We ran rev-vdW-DF2 on Mn in place of one Ti atom 4.2 Å below the TiN(100) surface and found that its Mn height above the topmost atoms of the clean surface is -4.30 Å, its shift of Mn from its lattice site is 0.06 Å, its Mn–N NN distance is 2.10 Å, its Mn–Ti NN distance is 2.96 Å, its q_Bader(Mn) is 1.23 e and its net change in the slab magnetic moment is 3.8 Bohr magnetons.